DFT results

r2SCAN predicts that Y2MgCu2 (Cmmm) has an elastic constant (C11) of 76.4 GPa, an elastic constant (C12) of 56.7 GPa, an elastic constant (C13) of 59.0 GPa, an elastic constant (C22) of 96.4 GPa, an elastic constant (C23) of 31.5 GPa and an elastic constant (C33) of 76.0 GPa.

r2SCAN predicts that Bi2O2(SeO4) (Ccce, orthorhombic) has an elastic constant (C11) of 159 GPa, an elastic constant (C12) of 82.0 GPa, an elastic constant (C13) of 64.1 GPa, an elastic constant (C22) of 186 GPa, an elastic constant (C23) of 88.5 GPa and an elastic constant (C33) of 176 GPa.

r2SCAN+U predicts that SrNi(PO4)2 (C2/m, monoclinic) has an elastic constant (C44) of 52.9 GPa, an elastic constant (C55) of 50.8 GPa, an elastic constant (C66) of 62.1 GPa, an elastic constant (C15) of -19.2 GPa, an elastic constant (C25) of -17.8 GPa and an elastic constant (C35) of -17.0 GPa.

r2SCAN gives CaPt4Ge2 (P4_2/mnm, tetragonal) an elastic constant (C11) of 205 GPa, an elastic constant (C12) of 145 GPa, an elastic constant (C13) of 143 GPa, an elastic constant (C33) of 237 GPa, an elastic constant (C44) of 47.6 GPa and an elastic constant (C66) of 64.8 GPa.

r2SCAN predicts that Zr4PdAl (I422) has an elastic constant (C11) of 157 GPa, an elastic constant (C12) of 96.1 GPa, an elastic constant (C13) of 98.1 GPa, an elastic constant (C33) of 149 GPa, an elastic constant (C44) of 23.2 GPa and an elastic constant (C66) of 5.2 GPa.

r2SCAN predicts that NiRh3Pt4 (I4/mmm, tetragonal) has an elastic constant (C11) of 361 GPa, an elastic constant (C12) of 208 GPa, an elastic constant (C13) of 191 GPa, an elastic constant (C33) of 351 GPa, an elastic constant (C44) of 124 GPa and an elastic constant (C66) of 142 GPa.

r2SCAN predicts that LaNiGa (C2/m, monoclinic) has an elastic constant (C11) of 91.8 GPa, an elastic constant (C12) of 55.5 GPa, an elastic constant (C13) of 30.3 GPa, an elastic constant (C22) of 150 GPa, an elastic constant (C23) of 46.6 GPa and an elastic constant (C33) of 109 GPa.

r2SCAN predicts that CuPd2Te4 (C2/m, monoclinic) has an elastic constant (C46) of -5.3 GPa.

r2SCAN+U predicts that ScWF6 (R-3, rhombohedral) has an elastic constant (C15) of -6.4 GPa.

r2SCAN+U predicts that NiTiWO6 (P-31c) has an elastic constant (C11) of 348 GPa, an elastic constant (C12) of 155 GPa, an elastic constant (C13) of 80.9 GPa, an elastic constant (C33) of 197 GPa, an elastic constant (C44) of 66.6 GPa and an elastic constant (C15) of -5.9 GPa.

r2SCAN+U gives AgNiCrF6 (P-31c, trigonal) an elastic constant (C11) of 114 GPa, an elastic constant (C12) of 65.0 GPa, an elastic constant (C13) of 44.4 GPa, an elastic constant (C33) of 54.5 GPa, an elastic constant (C44) of 16.1 GPa and an elastic constant (C15) of 5.2 GPa.

r2SCAN gives Ti2N2S (P6_3/mmc, hexagonal) an elastic constant (C11) of 283 GPa, an elastic constant (C12) of 161 GPa, an elastic constant (C13) of 117 GPa, an elastic constant (C33) of 287 GPa and an elastic constant (C44) of 73.5 GPa.

r2SCAN predicts that beta-Cu2P2O7 (C2/m, monoclinic) has an elastic constant (C11) of 115 GPa, an elastic constant (C12) of 44.1 GPa, an elastic constant (C13) of 74.2 GPa, an elastic constant (C22) of 284 GPa, an elastic constant (C23) of 133 GPa and an elastic constant (C33) of 222 GPa.

r2SCAN gives La4Pd5Pt2 (P2/m, monoclinic) an elastic constant (C46) of 3.4 GPa.

r2SCAN+U gives Dy2NiMnO6 (P21/c) an elastic constant (C46) of 0.9 GPa.

r2SCAN predicts that Sr4Pd3Au (Pmm2, orthorhombic) has an elastic constant (C11) of 63.0 GPa, an elastic constant (C12) of 34.3 GPa, an elastic constant (C13) of 26.8 GPa, an elastic constant (C22) of 66.5 GPa, an elastic constant (C23) of 36.2 GPa and an elastic constant (C33) of 65.6 GPa.